Simulation summary

crystal	symmetry	system	functional	atomic volume [Å³ per atom]
Zn$_{2}$HfPbO$_{6}$	R3	-	SevenNet-0 (machine-learned potential)	12
MoReS2Se2	P-6m2	-	PBE+D3(BJ)	19
Mn$_{6}$IrNi	P4/mmm	-	MACE-MPA-0 (machine-learned potential)	12
MnPtAs	P42/mmc	-	r2SCAN meta-GGA	18
HfZrO$_{4}$	I4$_{1}$/a	+2% biaxial strain in the (001) plane	r2SCAN meta-GGA	11
Sn$_{4}$Ge$_{9}$C$_{3}$	P3m1	-	r2SCAN meta-GGA	21
TaNb2W3C5	Cm	-1% biaxial strain in the (010) plane	DFT (PBEsol)	11
Pb4SSeTe2	Pm	-	r²SCAN+rVV10	32